Computed values

Task: estimate the ωB97M-V//ωB97X-D3(BJ) result for gaseous SnH2Et2 (name: diethyldihydridotin) (remark: the ion is at best metastable).
Answer: H 1s character of the excess-electron orbital in the relaxed anion 40 %, Sn 5p character of the excess-electron orbital in the relaxed anion 37 %, Sn 5s character of the excess-electron orbital in the relaxed anion 15 %, fraction of the excess-electron orbital not spanned by the occupied free-atom shells at the anion equilibrium geometry 7 % and root-mean-square radius of the excess electron's orbital at the optimized anion geometry 2.3 Å